Simulation summary

r2SCAN run on Ta diffusion along the Σ5 (210)[001] symmetric tilt grain boundary in bcc Mo (remark: this method missed its lab check; may depend on the cell's width) finished: energy of substitutional Ta paired with an Mo-site vacancy, relative to the lowest-energy Ta state there = 0.56 eV